DFT results

MnNi6Ga (space group P4/mmm, tetragonal), -1.6% uniaxial strain along [001] | GGA-PBEsol | net moment 0.6 μB per atom
Ag2FeSe2O6 (space group R-3m, rhombohedral) | r²SCAN (remark: not the ground state) | net moment 0.4 μB per atom